* cubic ordered In0.25Al0.75P (space group P-43m), zinc atom occupying an aluminum lattice site, an ordered alloy: DD-RSH-CAM (remark: this charge state isn't settled) distance between Zn and its nearest neighbor P in the +1 charge state 2.41 Å, off-centre displacement of the Zn atom at charge +1 0.03 Å, distance between Zn and its nearest neighbor P in the 0 charge state 2.39 Å, off-centre displacement of the Zn atom at charge 0 0.10 Å, distance between Zn and its nearest neighbor P in the -1 charge state 2.41 Å, off-centre displacement of the Zn atom at charge -1 0.00 Å